According to HSE06 (partly with r2SCAN force constants) + T-matrix and Boltzmann transport, Fe in an interstitial position in aluminum nitride (defect conc. 1E20/cm3, q = +1, 3 unpaired e⁻, excl. free-carrier scattering) (remark: the same calculation in r2SCAN missed its lab check on dopants that give free carriers; the defect's scattering is probably a little low; leaves out scattering by the defect's spin or reorientation) has a lattice thermal conductivity at 300 K (perpendicular to c) of 155 W/(m K) and a lattice thermal conductivity at 300 K (along c) of 143 W/(m K).
According to r2SCAN + T-matrix and Boltzmann transport, O in an interstitial position in 4H-silicon carbide (polytype 4H, defect charge -2, defect conc. 1E20/cm3, excl. free-carrier scattering) (remark: this method missed its lab check on dopants that give free carriers; the defect's scattering is probably a little low) has a lattice thermal conductivity at 300 K (perpendicular to c) of 280 W/(m K) and a lattice thermal conductivity at 300 K (along c) of 242 W/(m K).